Calculated properties

According to r²SCAN-D4/SMD//B3LYP-D4, HF-induced splitting of SiH<sub>2</sub>(GeH<sub>3</sub>)-GeH<sub>3</sub> (SiGe model cluster) at its Si–Ge bond under aqueous conditions (with 4 extra explicit water molecules and 1 M etchant, via an associative route) (remark: this method missed its lab check; a structure keeps a stray imaginary mode) has a ΔG of the second intermediate vs. separated reactants (bond broken, new group bound to the center, 25 °C) of 94.3 kJ mol⁻¹.

At the RPBE//r²SCAN+rVV10 level, the etch step SF4(g) → F (on 1 Ni) + SF3 (on 2 Ni and 1 O), with the surface's Ni-O parted (SF4 breaking its S-F bond) on bare NiO(100) (1.38 nm² cell) (remark: not checked against measurements; no Hubbard U; the path starts from an adduct; the saddle covers only a later part of the step) shows a forward activation barrier starting from the adsorbed reactant of 0.39 eV, a saddle-point energy relative to the separated reactants of 0.57 eV and a max_(i<j) (E<sub>j</sub> − E<sub>i</sub>) along the reaction path of 0.57 eV.

According to r2SCAN meta-GGA, Na migration by the vacancy mechanism in IrAl in Pm-3m (on Ir's site, paired with a vacancy of Ir) has a Bader charge of Na in the lowest-energy configuration of 0.73 e, a magnetic moment of Na in the lowest-energy state of 0 Bohr magnetons, a relaxation volume Ω<sub>rel</sub> of the lowest-energy state of -1.4 Å^3, a closest Na-Al contact in the lowest-energy structure of 2.61 Å and a closest Na-Ir contact in the lowest-energy structure of 2.98 Å.

At the rev-vdW-DF2//r²SCAN+rVV10 level, the etch step O2(g) → 2 O (each on 1 Ta) (O2 breaking its O-O bond) on bare cubic TaN(100), distorted (simulation cell with a 1.54 nm² cross-section parallel to the surface) (remark: not checked against measurements; its electronic state is in doubt; the ideal slab's distortion is peculiar to this cell) shows an adsorption energy before reaction (negative if bound) of -3.93 eV and an energy of the product relative to the separated reactants of -7.87 eV.

At the r2SCAN meta-GGA level, the phosphorus–carbon complex (P<sub>C</sub>–C<sub>i</sub>) in 4H-silicon carbide (C k-site, spin moment 1 μB at q = +2, 0 μB at q = +1, not the ground-state structure at q = +1 but a metastable one) (remark: the pair isn't bound at some charges) shows a mass-weighted lattice relaxation ΔQ between the +2 and +1 charge states of 1.51 amu^½ Å and a largest atom displacement on changing charge state, +2/+1 of 0.34 Å.

At the r2SCAN meta-GGA level, the germanium–zirconium complex (Ge<sub>La</sub>–Zr<sub>La</sub>) in A-type lanthanum oxide (defect charge of -2) (remark: such values missed their lab check, which had only other elements) shows an initial-state La 3d ΔBE referenced to the defect-free host (1 atom, distance to defect center 3.0 Å, algebraic minimum over 2 nonequivalent sites at that distance) of 0.16 eV, a La 3d BE shift vs. defect-free bulk in the initial-state approximation (single atom 3.0 Å from the defect centre, higher-valued of 2 environments at this distance) of 0.22 eV, a ΔE<sub>B</sub>(La 3d) w.r.t. perfect bulk (initial-state approx., 1 atom, 4.4 Å from defect center) of -0.40 eV, a ΔE<sub>B</sub>(La 3d) w.r.t. perfect bulk (initial-state approx., 1 atom, 4.9 Å from defect center) of -0.33 eV and a ΔE<sub>B</sub>(La 3d) w.r.t. perfect bulk (initial-state approx., 1 atom, 5.0 Å from defect center) of -0.27 eV.

According to harmonic transition-state theory on rev-vdW-DF2, the reaction AlCl3* → AlCl2* + Cl* on Al-terminated γ-TiAl(110) precovered with 8.8 Cl per nm² (1.37 nm² of surface per periodic cell) (remark: this method missed its lab check on clean surfaces' barriers; the layer has a lower arrangement that the search missed; the surface itself rearranges; the layer rearranges into a higher form than its reference, and a lower one may exist; the search may have missed a lower arrangement of the layer; may include a further rebuilding of the surface; the layer is metastable; only an estimate, as no saddle converged; may be too fast, as any rise to the separated fragments isn't counted) has a base-10 logarithm of the reaction probability per incident gas molecule at 300 °C, if not blocked by the layer of -8.6.

At the rev-vdW-DF2 level, SiBr<sub>2</sub>Cl/Si-terminated Mo<sub>3</sub>Si(110) with an O precoverage of 11.8 nm⁻² (1.35 nm² of surface per periodic cell) (remark: the surface itself rearranges; the layer rearranges into a higher form than its reference, and a lower one may exist; the layer has a lower arrangement that the search missed) shows a Bader charge on the adsorbate (net) of -0.37 e, an adsorbate-induced work function change of -0.14 eV and an ω<sub>max</sub> of the adsorbate (harmonic) of 523 cm-1.